Simulation summary

Q: What does r2SCAN+rVV10 give for the reaction HfCp2Me2 → Hf(C5H5)2Me* + Me* (HfCp2Me2 = bis(cyclopentadienyl)dimethylhafnium) at a full inhibitor layer of pyridine (bound by pyridine → C5H4N* + ½ H2; 4.7 per nm²), less one molecule per cell, on bare W(110) (1.48 nm² cell) (remark: not checked against measurements; an unconfirmed saddle)?
A: The transition-state energy (relative to the separated reactants) is 1.01 eV, the activation barrier (from the adsorbed state) is 2.26 eV and the shift of the transition-state energy by the inhibitor (inhibited less uninhibited surface, each at its best site) is 3.41 eV.

Q: What does B2GP-PLYP-D3(BJ)//ωB97X-D3(BJ) give for the gas-phase dissociative ionization e⁻ + VCp2 → VCp + Cp⁺ + 2 e⁻ (remark: not checked against measurements)?
A: The thermochemical threshold energy at 0 K is 13.32 eV.

Q: What does ωB97M-V//ωB97X-D3(BJ) give for the gas-phase dissociation SiCl3(dmp)⁻ → SiCl3 + dmp⁻ (dmp: 3-dimethylaminopropyl) (remark: not checked against measurements)?
A: The dissociation energy at 0 K is 4.28 eV.

Q: What does r2SCAN ΔSCF on r2SCAN+rVV10 geometries give for a C atom (in C4F3; bonded to 2 C, and to Ru of the surface) of reacted hexafluorobutadiene (split into 3 × F (on Al and Ru) and C4F3 (on Al and Ru)) on pristine RuAl (110) facet (at a coverage of 1.00/nm²) (remark: its lab check passed, but had no case like this; other products may be lower)?
A: The core-level C 1s binding energy (from the Fermi level, calibrated to one measured line) is 284.29 eV.

Q: What does harmonic transition-state theory on r2SCAN+rVV10//rev-vdW-DF2 give for the reaction SiCl* + H* → HCl* + Si* on Cu(111) (remark: the same calculation in rev-vdW-DF2 missed its lab check on barriers; only an estimate, as no saddle converged)?
A: The log10 of the forward rate constant in s⁻¹ (200 °C, per site at unit coverages) is -4.7, the log10 of the forward rate constant in s⁻¹ (300 °C, per site at unit coverages) is -1.6, the log10 of the forward rate constant in s⁻¹ (400 °C, per site at unit coverages) is 0.7 and the log10 of the backward rate constant in s⁻¹ (300 °C, per site at unit coverages) is 11.0.

Task: estimate the HSE06 on r2SCAN geometries result for an O atom (bonded to 3 Ga at 1.86 to 1.91 Å) in amorphous Ga-Zn oxide (Ga:Zn = 5:1) (defect-free, quenched sample 2) (remark: such values missed their lab check; a learned potential made the glass).
Answer: quadrupole coupling C_Q of ¹⁷O 5.93 MHz

Q: What does ωB97M-V//r2SCAN+rVV10 give for BCl3 adsorbed on bare Cu2O(111) (coverage 0.81 per nm², intact) (remark: not checked against measurements; the surface is metastable, as it has a lower form)?
A: The adsorption energy (negative if bound) is -3.17 eV.

Task: estimate the r2SCAN+rVV10//rev-vdW-DF2 result for SiCl adsorbed on Co/Si-terminated CoSi2(110) (remark: the same calculation in rev-vdW-DF2 missed its lab check).
Answer: formation energy (against SiH4(g), HCl(g) and H2(g)) -1.98 eV

Task: estimate the optB88-vdW//rev-vdW-DF2 result for the reaction ScCl* → Sc* + Cl* on Sc/Si-terminated ScSi(010) (axes c < a < b) (remark: this method puts whole depositions too far uphill; the program warned about an electronic state).
Answer: reaction energy (each species adsorbed separately) 0.58 eV

Q: What does ωB97M-V//r2SCAN+rVV10 give for Mo(NtBu)2(NMe2)2 adsorbed on amorphous SiO2 with 4.1 OH per nm² (0.34 intact molecules per nm²) (remark: the same calculation in r2SCAN+rVV10 missed its lab check; one small patch, and a learned potential made the glass; the surface is metastable, as it has a lower form; at best metastable, as a reacted form is lower in r2SCAN+rVV10)?
A: The adsorption energy (negative if bound) is -1.31 eV.

Task: estimate the BEEF-vdW on rescaled rev-vdW-DF2 geometries result for W in place of one Pd atom in the top plane of the Pd(111) surface (remark: the same calculation in rev-vdW-DF2 missed its lab check on pure metals).
Answer: substitution energy (W taken from solid W, Pd returned to solid Pd) -0.23 eV and segregation energy (from the like site 4.5 Å deep, negative if this site is favored) 0.92 eV

Task: estimate the transition-state theory on rev-vdW-DF2//r2SCAN+rVV10 (no better than guessing on published processes) result for the initial uptake of HfCl4 after the inhibitor methanethiol (100 Pa; a layer with a one-molecule gap in each cell wherever it stays) on clean copper (111) versus OH-terminated amorphous SiO2 (4.1 OH/nm²) (p_precursor = 10 Pa) (remark: this method missed its lab check on sticking probabilities; first steps on ideal surfaces, not a film's selectivity; one patch of a glass that a learned potential made; the slab has a lower form; this approach missed its lab check on selectivity).
Answer: log10 of the uptake rate on Cu(111) over that on SiO2 (150 °C) 0.1

Q: What does a mean-field microkinetic model on r2SCAN+rVV10//rev-vdW-DF2 (worse than guessing on published processes) give for thermal atomic layer deposition of Mo3Si from MoI4, followed by SiH4 and then H2, on the Si-terminated Mo3Si(110) surface (doses: 10 Pa for 2 s then 100 Pa for 10 s then 100 Pa for 10 s, with 5 s purges) (remark: this model missed its lab check; growth from the precursor alone may be false; some by-products' volatility is assumed; unlimited, CVD-like growth from an endless supply of gas, off the film's composition, with solid MoI2 favoured; the amount may depend on the film's assumed reach)?
A: The net Mo growth per cycle (300 °C) is 26 atoms/nm² and the net Si growth per cycle (300 °C) is 51 atoms/nm².

Q: What does r2SCAN+rVV10 give for a free-standing (-111) slab of monoclinic (P21/c) Hf0.5Zr0.5O2 with 3 cation layers (alternating Hf and Zr planes, 4 H2O adsorbed per 44 Å² cell on each surface) (remark: not checked against measurements)?
A: The mean bond length of OH bound to 2 cations (at the surface) is 2.18 Å, the mean Bader charge of OH bound to 2 cations (at the surface) is -0.69 e, the mean Bader charge of H2O bound to no cations (at the surface) is -0.01 e, the mean bond length of H2O bound to 1 cation (at the surface) is 2.33 Å and the mean Bader charge of H2O bound to 1 cation (at the surface) is 0.01 e.

Task: estimate the rev-vdW-DF2 result for the reaction AlH(N(CH3)2)2* → Al(N(CH3)2)2* + H* on Al/Rh-terminated RhAl(110) (remark: this method missed its lab check).
Answer: activation barrier from the adsorbed reactant 0.22 eV and energy of the transition state relative to the gas-phase reactant -3.14 eV

Task: estimate the r2SCAN+rVV10 result for pseudomorphic Fe/Pd(111) (3 monolayers) (remark: the slab's magnetism may be an artefact).
Answer: work function 4.38 eV, shortest distance from the first layer to substrate Pd 2.58 Å, Bader charge per atom of the first layer 0.30 e, magnitude of the top layer's Hirshfeld spin moment per atom 3.09 μB and top layer's d-band centre relative to the Fermi level -1.23 eV

Task: estimate the optB88-vdW//rev-vdW-DF2 result for SiCl3OH_ads → SiCl2OH_ads + Cl_ads on silicon-terminated tetragonal MoSi2(112) (remark: the same calculation in rev-vdW-DF2 missed its lab check).
Answer: activation barrier from the adsorbed reactant 0.74 eV and energy of the transition state relative to the gas-phase reactant 0.10 eV

Q: What does r2SCAN-D4//PBE0-D3(BJ) give for the gas-phase reaction BiH2(OiPr) → BiH2 + OiPr (remark: not checked against measurements)?
A: The bond dissociation enthalpy at 298 K is 218.1 kJ/mol.

Task: estimate the harmonic transition-state theory on r2SCAN+rVV10//rev-vdW-DF2 result for the elementary step BH2N(C(CH3)(NCH3))(CH3)* → BHN(C(CH3)(NCH3))(CH3)* + H* on the (10-15) surface of ruthenium (remark: the same calculation in rev-vdW-DF2 missed its lab check on barriers; a bond is so stretched that an adsorbate may be little more than its pieces).
Answer: log10 of the backward rate constant in s⁻¹ (300 °C, per site at unit coverages) 7.3

Q: What does DFT-r2SCAN give for a B_i center in aluminium (Al) (in the lowest-lying minimum on its diffusion path) (remark: the same calculation in PBEsol missed its lab check)?
A: The isotropic principal value of the elastic dipole (positive if it expands the crystal) is 6.3 eV.

Task: estimate the r2SCAN+rVV10 result for the reaction Si-H + NH3 → Si-NH2 + H2 of one molecule with one Si-H bond in hydrogenated amorphous silicon carbonitride (SiCN:H) with 21% H (modelled as Si46N32C26H28) (at one 1.49 Å bond picked for a low product, with the attacked Si bonded to 1 H, 2 N and 1 C, and the leaving H to 1 Si, with the molecule beside it, before it reacts) (remark: the glass is a bond-switching model).
Answer: distance from the attacked Si to the leaving H 1.48 Å, distance from the attacked Si to the molecule's N 4.05 Å, distance from the molecule's N to the transferred H 1.02 Å and distance from the leaving H to the transferred H 2.37 Å

Q: What does rev-vdW-DF2 give for substitutional Ge at the Al site 2.7 Å below the Al-terminated γ-TiAl(110) surface (indices in the basis of the four-atom cell's lattice vectors) (remark: this method missed its lab check on pure metals)?
A: The substitution energy (Ge taken from solid Ge, Al returned to solid Al) is -0.22 eV and the segregation energy (from the like site 5.5 Å deep, negative if this site is favored) is 0.06 eV.

Q: What does DFT-r2SCAN give for an O atom (bonded to 1 In, 1 Ga and 1 Zn; 3.41 Å from the defect) at an O vacancy (charge +2; the missing O was bonded to 2 In and 2 Zn; nearest metals In at 2.0 Å, Zn at 2.4 Å, In at 2.5 Å, Zn at 3.2 Å and Zn at 3.3 Å) in amorphous In-Ga-Zn oxide (In:Ga:Zn = 1:1:2) (remark: such values missed their lab check; a learned potential made the glass; includes a lasting rearrangement of the glass)?
A: The quadrupole coupling C_Q of ¹⁷O is 5.68 MHz and the field-gradient asymmetry η is 0.46.

Task: estimate the B3LYP-D4/C-PCM result for the second transition state in the aqueous cleavage of the Si-N bond of Si(OH)2F-NHSiH3 (a cluster model of silicon nitride) by HF with H3O⁺ (3 further explicit waters, etchant at 1 mol/L, its parts already together, associative path; at this point: Si-N breaks).
Answer: Si-N distance (bond to the leaving group) 2.728 Å and magnitude of the imaginary frequency 48 cm-1